Calculated properties

According to SevenNet-0 (machine-learned potential), the tin oxide SnO2 [No. 182] has a ΔEf of -1.31 eV atom⁻¹. When SnO2 (tetragonal, P42/mnm) is measured, the formation enthalpy is -577.6 kJ/mol (298.15 K).

At the rev-vdW-DF2 level, ordered Sn0.5Ge0.5Se2 [No. 164] shows a ΔEf of -0.21 eV atom⁻¹.

At the SevenNet-l3i5 (machine-learned potential) level, the scandium gallium oxide ScGa3O6 [No. 146] shows a ΔEf of -2.23 eV atom⁻¹.

According to DFT-PBEsol, the cesium gold sulfide Cs3AuS [No. 194] has a ΔEf of -0.56 eV atom⁻¹.